Computed values

According to AMSET without the carriers' screening of phonons (r2SCAN's bands fitted to HSE06's, without spin-orbit coupling), SnGeTe2 (space group R3m) (temperature: 600, bands: hse06, carriers: holes, doping: 19) has a fraction of hole scattering due to polar phonons in the pure crystal at 600 K of 74 %, a polar optical phonon scattering rate of holes in the pure crystal at 600 K of 44.8 per ps, a hole conductivity σ_p from AMSET (10¹⁹ holes/cm³, 600 K) of 210 S/cm and a Seebeck coefficient calculated with AMSET at 600 K and a hole concentration of 10¹⁹ cm⁻³ of 322 uV/K.